DFT results

crystal  symmetry  system  functional  remark  energy relative to the Cm order [meV/atom]
Sn2BiSbTe5  #1  P1-type order, 33% pairs of dissimilar atoms  HSE06  doubtful: it includes the strain energy of another functional's geometry  2.662
Sb4O2S2TeSe  #2  P-1-type order, 67% pairs of dissimilar atoms  rev-vdW-DF2  -  1.424
InGaAl2N3P  Ima2  -  HSE06  doubtful: it includes the strain energy of another functional's geometry  13.37
Ru2PdNiSiGe3  P1  P1 order with 50% unlike pairs  N12  doubtful: it includes the strain energy of another functional's geometry  -2.471
Cu2ZnGeS3Te  Cm  P1 order with 50% unlike pairs  r2SCAN  -  0.130
LiCu2TaSeS3  Imm2  -  PBEsol  -  1.713
CaZn3O4 (calcium zinc oxide)  #8  P1-type order, 46% pairs of dissimilar atoms  vdW-DF  doubtful: a label or description may not fit the structure that was computed  -18.60
K2SrZn2Se3S  #1  P1-type order, 41% pairs of dissimilar atoms  r2SCAN  -  -5.412
intermetallic LuPd3Au  #1  P1-type order, 39% pairs of dissimilar atoms  PET-OMAD-S (machine-learned potential)  -  7.400
AgCd2AlSe4 (silver cadmium aluminum selenide)  #1  P1-type order, 50% pairs of dissimilar atoms  PBEsol  -  0.053
Li2HgGeS3Se  P1  P1 order with 67% unlike pairs  PBEsol  -  0.793
MgAgInSe2S  #1  P1-type order, 50% pairs of dissimilar atoms  HSE06  -  -12.34